Simulation summary

Q: What does harmonic transition-state theory on optB88-vdW//rev-vdW-DF2 give for the loss of one H atom from adsorbed CH2C(O)CHC(C)O to the Mo(321) surface, leaving CH2C(O)CC(C)O* and H* (remark: the same calculation in rev-vdW-DF2 missed its lab check on barriers)?
A: The log10 of the forward rate constant in s⁻¹ (200 °C) is 1.3, the log10 of the forward rate constant in s⁻¹ (300 °C) is 3.4, the log10 of the forward rate constant in s⁻¹ (400 °C) is 4.9 and the log10 of the backward rate constant in s⁻¹ (300 °C, per site at unit coverages) is 3.2.